[r2SCAN] Mg-Ag-Ga-Al compound Mg₂AgGaAl (P2₁/m, monoclinic): reflectance (450 nm) = 76 %, reflectance (550 nm) = 72 %, reflectance (633 nm) = 66 %, reflectance (650 nm) = 65 %
[r2SCAN] lanthanum yttrium indium oxide (La₂YInO₆) (P2₁/c, monoclinic): shear modulus = 62.9 GPa, Young's modulus = 166 GPa, Poisson ratio = 0.32, density = 6.54 g/cm³, hydrostatic bulk modulus = 150 GPa, universal anisotropy index = 0.11
[r²SCAN+U] YbTi(PO₄)₂ (C2/m, monoclinic): net magnetic moment = 0.0 μB per atom
[r²SCAN+rVV10] radium bismuth oxide (RaBi₂O₄) (C2/m, monoclinic): mean electron effective mass = 0.51 electron masses
[r2SCAN] Ba6Ag3Zn (P21/m): field gradient Vzz (Zn) = -2.17 ×10²¹ V/m², field gradient's asymmetry (Zn) = 0.22, quadrupole coupling size (Zn) = 6.40 MHz, highest NQR line (Zn) = 1.90 MHz
[r²SCAN+rVV10] Sr₂SnGeSe₄ (P2/m, monoclinic): volume = 28 Å³ per atom
[r²SCAN+rVV10] barium indium chloride (BaInCl₃) (P2₁/m, monoclinic): energy above hull = 60 meV/atom, cohesive energy = 3.92 eV/atom, density = 3.77 g/cm³
[r²SCAN+U] LaMnGeO₅ (P-1, triclinic): calculated least direct gap slope with log volume = 0.10 eV, log moment slope with log volume = 0.21, hydrostatic bulk modulus = 122 GPa
[r2SCAN] L12 YAl₃: states at the Fermi level per eV per atom of its element (Y 4d) = 0.43, states at the Fermi level per eV per atom of its element (Al 3p) = 0.18
[r2SCAN] Ti3Ni4Ga (P4/mmm): quadrupole coupling size (Ga) = 2.55 MHz, highest NQR line (Ga) = 1.28 MHz
[r²SCAN+U] yttrium plutonium oxide (YPu₃O₈) (R-3m, rhombohedral): interband ε2 (3 eV) = 2.3, interband ε2 (5 eV) = 3.6
[r²SCAN+rVV10] cesium indium bromide (CsIn₂Br₄) (C2, monoclinic): field gradient Vzz (Cs) = 2.66 ×10²¹ V/m², field gradient's asymmetry (Cs) = 0.53, quadrupole coupling size (Cs) = 0.220 MHz, highest NQR line (Cs) = 0.046 MHz